Simulation summary

isolated Ta atom on defective free-standing ML 1T-ZrS2 (one V_S, upper S sublayer) by RPBE on r²SCAN+rVV10 geometries (remark: the same calculation in r2SCAN+rVV10 missed its lab check; may not be converged) → ΔETS for atom permeation, referenced to the gas-phase atom -3.64 eV, ETS for penetration vs. adatom on the pristine sheet 1.69 eV
amorphous In-Ga-Zn oxide (In:Ga:Zn = 4:2:3), In atom (with a share of the trapped electrons; neighbours O at 2.10, 2.16, 2.20 and 2.56 Å; nearest metal In at 2.83 Å; 5.02 Å from the defect) at interstitial H (charge -1; as a hydroxyl; nearest metals Ga at 2.4 Å, Zn at 2.6 Å, Zn at 2.8 Å, In at 2.9 Å and Ga at 3.0 Å) by LAK on r²SCAN geometries (remark: such values missed their lab check, which had only other elements; a learned potential made the glass; metals trap two of the electrons, and in HSE06 such forms are almost never as stable as charge +1) → indium-115 quadrupolar coupling C_Q -185 MHz, ηQ 0.65
rutile TiO2 with 1 Ti replaced by Sc and 1 interstitial lithium in a supercell of 8 formula units, lowest arrangement found, stress-free, space group P1, the ideal rutile cell's axes a ≤ b, single domain at 0 K and fixed strain by r²SCAN+rVV10 with PBEsol's Born charges and ε∞ (remark: this method missed its lab check; functionals disagree on whether it's polar; the cell is polar, so this may be a frozen ferroelectric's response; undoped rutile TiO2 comes out much too soft) → lowest principal static dielectric constant 96.4, second-largest eigenvalue of the total (electronic + ionic) dielectric tensor 146, static relative permittivity εr (maximum principal value) 221
amorphous SiO2 with 4.1 OH per nm², bis(ethylcyclopentadienyl)ruthenium adsorbed on a full inhibitor layer of pivalic acid (bound by tBuCOOH + OH* → C5H9O2* + H2O; 2.8 per nm²), 1.45 nm² cell by optB88-vdW//r²SCAN+rVV10 (remark: not checked against measurements; one patch of a glass that a learned potential made; the slab has a lower form) → molecular E_ads, negative for exothermic adsorption -0.95 eV
HfZrO4 (Pc), Y on Hf's site, net spin 1 μB at charge 0 and 0 μB at charge -1 by DFT-HSE06 (remark: the same atoms are lower as another defect; such barriers missed their lab check, and real ones can be far lower) → classical thermal barrier for electron capture from the 1D configuration-coordinate model, starting charge state 0 1.80 eV
gaseous RuF(CO)⁻, triplet, anion of: carbonylfluororuthenium by B2GP-PLYP-D3(BJ)//ωB97X-D3(BJ) (remark: the singlet is spin-contaminated, so the true gap is probably about twice this) → electronic energy difference (singlet minus triplet) 0.28 eV
bare Ru(0001) slab, reaction HfI4 → HfI3* + I* at a full inhibitor layer of butanethiol (bound by BuSH → C4H9S* + ½ H2; 5.7 per nm²), less one molecule per cell,, 1.57 nm² cell, gas at 10 Pa by transition-state theory on r²SCAN+rVV10 (remark: not checked against measurements; from a constrained structure, not a true saddle; the final products' energy is unknown; the top may be a constrained point on the way into the layer; with estimated vibrations) → log10 of the site-normalised net rate (s⁻¹) at 150 °C, parallel reactions not considered -25.3, log10 of the site-normalised net rate (s⁻¹) at 250 °C, parallel reactions not considered -20.7, log10 of the site-normalised net rate (s⁻¹) at 350 °C, parallel reactions not considered -17.6
cubic carborundum (F-43m, No. 216), P replacing Si at a full screw dislocation, Burgers vector 1/2⟨110⟩, line along ⟨110⟩, core structure: glide set, reconstructed with a double period, one defect per 12.3 Å of line by HSE06 on r²SCAN geometries (remark: not checked against measurements) → ground-state charge of the core-segregated defect with EF at the middle of the band gap 1 e, equilibrium charge state q in the bulk for EF = E_VBM + Eg/2 1 e
Ti_P point defect in unsupported 1L black phosphorus by r²SCAN+rVV10 (remark: such values missed their lab check) → (-/0) CTL above the VBM 1.16 eV, (-/0) CTL below the CBM -0.13 eV, defect level ε(0/-1) with respect to the vacuum level -4.03 eV
zb-Al0.67Sc0.33N:Si with Si on 12.5% of cation sites and compensating cation vacancies on 4.17%, stress-free, one quasi-random Al24Sc16Si6N48 cell by r²SCAN+rVV10 (remark: not checked against measurements) → lattice parameter a 4.512 Å
underdense amorphous InGaZnO4 of density 4.75 g/cm³, O atom (bonded to 2 In and 1 Ga; 2.96 Å from the defect) at an O vacancy (charge +2; the missing O was bonded to 2 In and 1 Zn; nearest metals In at 2.5 Å, Zn at 2.6 Å, In at 2.7 Å, Ga at 3.3 Å and Ga at 3.6 Å) by LAK on r²SCAN geometries (remark: such values missed their lab check; a learned potential made the glass; the structure isn't a minimum in HSE06; includes a lasting rearrangement of the glass) → C_Q(¹⁷O) 4.62 MHz
gaseous SnOF, name: fluorooxotin by ωB97M-V//ωB97X-D3(BJ) → E(anion, optimized) − E(anion, neutral geometry) -0.37 eV
gaseous BBr3(NCMe), NCMe: acetonitrile by PBE0-D3(BJ) → dipole moment 9.35 D, energy of the highest-lying occupied molecular orbital -7.10 eV, calculated energy difference between the LUMO and the HOMO 5.45 eV, ZPE 141.6 kJ mol⁻¹, absolute entropy at 298 K (standard state) 414 J/(mol K), harmonic frequency of the strongest IR band 692 cm⁻¹
amorphous gallium-zinc oxide (2:1 Ga:Zn), Zn atom (neighbours O at 1.92, 1.95 and 2.03 Å; nearest metal Zn at 2.98 Å; 1.91 Å from the defect) at an O vacancy (charge +1; the missing O was bonded to 2 Ga and 1 Zn; nearest metals Zn at 1.9 Å, Ga at 1.9 Å, Ga at 2.5 Å, Ga at 3.1 Å and Ga at 3.2 Å) by DFT-r2SCAN (remark: a learned potential made the glass; this form is never the stable one in HSE06) → l = 0 component of the spin population in the atom's PAW augmentation sphere 0.028 electrons, p contribution to the atom's net spin in its projector augmented-wave (PAW) sphere 0.031 electrons, local d spin magnetization in the PAW sphere 0.010 electrons
gas-phase reaction [Sc(iBu)3]2 → 2 Sc(iBu)3 by ωB97M-V//PBE0-D3(BJ) (remark: not checked against measurements) → Δ_dissH(298 K) 191.0 kJ mol⁻¹, Gibbs free energy of reaction at 298 K and 1 bar 125 kJ mol⁻¹, Gibbs free energy of reaction at 500 K and 1 bar 77 kJ mol⁻¹, Gibbs free energy of reaction at 700 K and 1 bar 30 kJ mol⁻¹
a-InGaZnO (In:Ga:Zn = 1:3:6), O atom (bonded to 1 In, 1 Ga and 2 Zn at 1.87 to 2.22 Å), defect-free, quenched sample 4 by DFT-r2SCAN (remark: such values missed their lab check; a learned potential made the glass) → C_Q(¹⁷O) 2.15 MHz, ηQ 0.08
tetragonal (P42/nmc) ZrO2 with La on 3.12% of the cation sites, Gd on 3.12% of the cation sites and compensating vacancies on 1.56% of the O sites, stress-free, one quasi-random Zr30LaGdO63 cell by DFT-HSE06 (remark: not checked against measurements) → mean high-frequency relative permittivity 4.67
β-Ga2O3(001) capped with amorphous SiO2, Si atom (bonded to 4 O at 1.62 to 1.63 Å; 5.8 Å into the amorphous SiO2 from the interface) in a stack by HSE06 ΔSCF (remark: atoms' shifts narrowly missed their lab check; one small model of the interface; the frozen core made Si's shifts 12% too large in test molecules) → Si 2p CLS vs. mean BE inside a-SiO2 0.02 eV
C in an interstitial site at the commensurate Al3Sc(111)/TaN(0001) interface, TaN in the WC-type structure with N termination, one solute atom per 0.87 nm², matched at 1:4 surface cells, rotated by 0°, TaN strained by -1.6% and -1.6% by DFT-PBEsol (remark: the same calculation in r2SCAN missed its lab check; an idealized interface, with no sites tried inside the TaN; the conductor would break within itself first; the fracture surfaces are metastable) → effect of solute on work of separation, per solute atom, Rice-Wang (positive = cohesion-enhancing, negative = embrittling), TaN-side fracture surface carrying the solute -0.58 eV
Ge_Mo defect 1.4 Å below the Mo(100) surface by r²SCAN+rVV10 on rescaled rev-vdW-DF2 geometries (remark: the same calculation in rev-vdW-DF2 missed its lab check on pure metals; run without spin, though it may be magnetic) → substitution energy E_sub (Ge on the Mo site, elemental solid reference states) 0.36 eV, solute segregation energy (zero at the corresponding site 4.6 Å deep, negative where this site is more stable) -0.01 eV
O-terminated TiN(111) (1 ML of O on the sites of the next N layer, with H on one third of the O atoms), N atom (in C6H16N, which has no bond to the surface; bonded to H and 3 C; donating an H bond to O) of reacted NEt3 (turned into C6H16N (with H from the slab, with no bond to the surface)), coverage 1.08 per nm² by r²SCAN ΔSCF on r²SCAN+rVV10 geometries (remark: its lab check passed, but had no case like this; an idealized termination; other products may be lower) → N 1s BE shift from the substrate line (initial-state part only) 3.26 eV
the gas-phase reaction Pt(C2H4)(CO)3 → Pt(CO)3 + C2H4 by CCSD(T)//PBE0-D3(BJ) (remark: not checked against measurements) → bond dissociation enthalpy, ΔH_298 25.6 kJ mol⁻¹
dipolar dissociation (DD) channel e⁻ + SiHBr2 → H⁻ + [SiBr2]⁺ + e⁻ (gas phase) by r²SCAN-D4//ωB97X-D3(BJ) (remark: not checked against measurements) → thermodynamic threshold energy at 0 K 10.53 eV
monoclinic hafnium dioxide, Cr substituting for Hf, charge +2, spin 1, about C1 symmetry, nucleus: O with 3 Hf at 2.17 to 2.41 Å and 1 Cr at 2.18 Å, 2.18 Å from the atom with the most spin by DFT-HSE06 (remark: a lower, rearranged state exists) → principal component of A(¹⁷O) with the smallest absolute value -1.04 MHz, ¹⁷O HFC principal value Aii (second largest in magnitude) 2.81 MHz, oxygen-17 hyperfine interaction tensor eigenvalue farthest from zero -12.9 MHz, core contribution to the ¹⁷O Fermi contact term 2.88 MHz